HSE06 + Boltzmann transport with a constant mean free path predicts that Ta₃Ni₂Si (space group Fd-3m) (after r2SCAN structural relaxation) (remark: not checked against measurements) has an orbital MR (B ⊥ I, Bλ = 100 T nm, three-axis average) of 5.8 %, an orbital MR (B ⊥ I, Bλ = 1000 T nm, three-axis average) of 110 %, a three-axis-averaged longitudinal orbital magnetoresistance at Bλ = 100 T·nm of 3.8 % and a three-axis-averaged longitudinal orbital magnetoresistance at Bλ = 1000 T·nm of 44 %.
HSE06 + Boltzmann transport with a constant mean free path gives SrNb₄O₆ (space group P4/mmm) (after r2SCAN structural relaxation) (remark: not checked against measurements) an orbital MR (B ⊥ I, Bλ = 100 T nm, three-axis average) of 2.4 %, an orbital MR (B ⊥ I, Bλ = 1000 T nm, three-axis average) of 100 %, a three-axis-averaged longitudinal orbital magnetoresistance at Bλ = 100 T·nm of 2.0 % and a three-axis-averaged longitudinal orbital magnetoresistance at Bλ = 1000 T·nm of 35 %.
r2SCAN + SOC + Boltzmann transport with a constant mean free path predicts that LuPdSn (space group P-62m) (after r2SCAN structural relaxation) (remark: not checked against measurements) has an orbital MR (B ⊥ I, Bλ = 100 T nm, three-axis average) of 0.95 %, an orbital MR (B ⊥ I, Bλ = 1000 T nm, three-axis average) of 32 %, a three-axis-averaged longitudinal orbital magnetoresistance at Bλ = 100 T·nm of 0.41 % and a three-axis-averaged longitudinal orbital magnetoresistance at Bλ = 1000 T·nm of 13 %.
PBEsol + Boltzmann transport with a constant mean free path gives Ta₂Te₃ (space group C2/m) (r2SCAN-relaxed structure, b < c < a) (remark: not checked against measurements; without dispersion, so weakly bound layers or chains may lie too far apart) an orbital MR (B ⊥ I, Bλ = 100 T nm, three-axis average) of 1.6 %, an orbital MR (B ⊥ I, Bλ = 1000 T nm, three-axis average) of 54 %, a three-axis-averaged longitudinal orbital magnetoresistance at Bλ = 100 T·nm of 0.77 % and a three-axis-averaged longitudinal orbital magnetoresistance at Bλ = 1000 T·nm of 20 %.
PBEsol + Boltzmann transport with a constant mean free path predicts that Ba3Ge5 (space group Cmcm) (r2SCAN structure, axes b < a < c) (remark: not checked against measurements) has an orbital MR (B ⊥ I, Bλ = 100 T nm, three-axis average) of 2.4 %, an orbital MR (B ⊥ I, Bλ = 1000 T nm, three-axis average) of 58 %, a three-axis-averaged longitudinal orbital magnetoresistance at Bλ = 100 T·nm of 1.2 % and a three-axis-averaged longitudinal orbital magnetoresistance at Bλ = 1000 T·nm of 19 %.
HSE06 + Boltzmann transport with a constant mean free path predicts that NbNiAs₂ (space group Pnma) (r2SCAN-relaxed structure, b < a < c) (remark: not checked against measurements) has an orbital MR (B ⊥ I, Bλ = 100 T nm, three-axis average) of 2.0 %, an orbital MR (B ⊥ I, Bλ = 1000 T nm, three-axis average) of 51 %, a three-axis-averaged longitudinal orbital magnetoresistance at Bλ = 100 T·nm of 0.99 % and a three-axis-averaged longitudinal orbital magnetoresistance at Bλ = 1000 T·nm of 23 %.
LAK + Boltzmann transport with a constant mean free path gives Rb₂SbBr₆ (space group Fm-3m) (after r2SCAN structural relaxation) (remark: not checked against measurements; without dispersion, so weakly bound layers or chains may lie too far apart) an orbital MR (B ⊥ I, Bλ = 100 T nm, three-axis average) of 0.23 %, an orbital MR (B ⊥ I, Bλ = 1000 T nm, three-axis average) of 15 %, a three-axis-averaged longitudinal orbital magnetoresistance at Bλ = 100 T·nm of 0.41 % and a three-axis-averaged longitudinal orbital magnetoresistance at Bλ = 1000 T·nm of 19 %.
r2SCAN + Boltzmann transport with a constant mean free path gives Y₅Ge₄ (space group Cmce) (r2SCAN-relaxed structure, b < c < a) (remark: not checked against measurements) an orbital MR (B ⊥ I, Bλ = 100 T nm, three-axis average) of 1.5 %, an orbital MR (B ⊥ I, Bλ = 1000 T nm, three-axis average) of 44 %, a three-axis-averaged longitudinal orbital magnetoresistance at Bλ = 100 T·nm of 0.95 % and a three-axis-averaged longitudinal orbital magnetoresistance at Bλ = 1000 T·nm of 21 %.
PBEsol + Boltzmann transport with a constant mean free path predicts that YNiSi (space group Pnma) (r2SCAN structure, axes b < a < c) (remark: not checked against measurements) has an orbital MR (B ⊥ I, Bλ = 100 T nm, three-axis average) of 2.4 %, an orbital MR (B ⊥ I, Bλ = 1000 T nm, three-axis average) of 51 %, a three-axis-averaged longitudinal orbital magnetoresistance at Bλ = 100 T·nm of 1.3 % and a three-axis-averaged longitudinal orbital magnetoresistance at Bλ = 1000 T·nm of 24 %.
HSE06 + Boltzmann transport with a constant mean free path predicts that L12 ScGa₃ (space group Pm-3m) (after r2SCAN structural relaxation) (remark: not checked against measurements) has an orbital MR (B ⊥ I, Bλ = 100 T nm, three-axis average) of 1.2 %, an orbital MR (B ⊥ I, Bλ = 1000 T nm, three-axis average) of 31 %, a three-axis-averaged longitudinal orbital magnetoresistance at Bλ = 100 T·nm of 0.93 % and a three-axis-averaged longitudinal orbital magnetoresistance at Bλ = 1000 T·nm of 18 %.
r2SCAN + SOC + Boltzmann transport with a constant mean free path predicts that Lu₂Pd₂Pb (space group P4/mbm) (after r2SCAN structural relaxation) (remark: not checked against measurements) has an orbital MR (B ⊥ I, Bλ = 100 T nm, three-axis average) of 1.7 %, an orbital MR (B ⊥ I, Bλ = 1000 T nm, three-axis average) of 42 %, a three-axis-averaged longitudinal orbital magnetoresistance at Bλ = 100 T·nm of 0.52 % and a three-axis-averaged longitudinal orbital magnetoresistance at Bλ = 1000 T·nm of 9.1 %.
HSE06 + Boltzmann transport with a constant mean free path gives Y₃NiAl₃Ge₂ (space group P-62m) (after r2SCAN structural relaxation) (remark: not checked against measurements) an orbital MR (B ⊥ I, Bλ = 100 T nm, three-axis average) of 2.2 %, an orbital MR (B ⊥ I, Bλ = 1000 T nm, three-axis average) of 51 %, a three-axis-averaged longitudinal orbital magnetoresistance at Bλ = 100 T·nm of 1.0 % and a three-axis-averaged longitudinal orbital magnetoresistance at Bλ = 1000 T·nm of 15 %.